Crystal & Space group & Case & Functional & Remark & Result \\
\hline
Sn3CuPd2 & R-3c & - & SevenNet-l3i5 (machine-learned potential) & - & G$_{VRH}$ 14.04 GPa; Young's modulus E in the Hill approximation 40.06 GPa; elastic stiffness c11 104.6 GPa; elastic stiffness c12 96.96 GPa; elastic stiffness c13 70.27 GPa; elastic stiffness c33 130.4 GPa \\
K2SrCdSb2 & P-4m2 & - & GGA-PBEsol & - & G$_{VRH}$ 11.26 GPa; Young's modulus E in the Hill approximation 28.72 GPa; elastic stiffness c11 41.31 GPa; elastic stiffness c12 12.14 GPa; elastic stiffness c13 12.65 GPa \\
Pt3TeS3Se2 & P3m1 & -2% biaxial strain in the (0001) plane & r2SCAN+rVV10 & - & density of electronic states g(E) within roughly 0.2 eV on either side of the Fermi level 0.115 states/eV per atom \\
tetragonal Ti$_4$Ru$_5$Al & P4/mmm & - & PET-OMat-S (machine-learned potential) & without LO-TO splitting & highest optical phonon frequency at Γ 372 cm-1 \\
triclinic C$_{10}$H$_{14}$MgN$_4$O$_8$ & P-1 & -1.5% equibiaxial strain in (001) & HSE06+D3 & - & a-axis lattice constant 5.177 Å; unit-cell edge length b 7.178 Å; lattice parameter c 9.631 Å; mass density 1.696 g/cm^3; mean nearest-neighbour (NN) spacing 1.140 Å; d$_{min}$(H–first shell) 0.972 Å \\
monoclinic K$_2$Ti$_4$O$_9$ & C2/m & - & SevenNet-l3i5 (machine-learned potential) & - & average volume per atom 13.8 Å³/atom \\
triclinic Ag$_2$Zn$_2$AlGaSe$_6$ & P1 & uniaxially strained by -4.5% along [010] & r2SCAN+D3(BJ) & - & hole effective mass m$_h$* harmonically averaged over directions 0.836 m₀; energy relative to the unstrained structure 9.137 meV per atom; applied uniaxial stress (σ > 0 for tension) -2.591 GPa \\
tetragonal TaRuCo$_2$ & P4/mmm & - & r2SCAN meta-GGA & - & average volume per atom 12.7 Å³/atom \\
WNi8 & I4/mmm & +1.2% uniaxial strain along [100] & MEAM (force field) & - & average volume per atom 11.4 Å³/atom \\
ScZr2In3 & Cmmm & -1.2% biaxial strain in the (010) plane & r2SCAN meta-GGA & - & longest Sc–neighbour distance in the first coordination sphere 3.164 Å; out-of-plane strain normal to (010) 1.081 % \\
orthorhombic InAlSe$_3$ & Cmc2$_1$ & -1.5% equibiaxial strain in (010) & HLE17 & - & theoretical energy gap 1.75 eV \\
trigonal Cs$_2$PdTeO$_6$ & P-3m1 & - & GGA-PBEsol & doubtful & hole effective mass m$_h$* harmonically averaged over directions 5.198 m₀ \\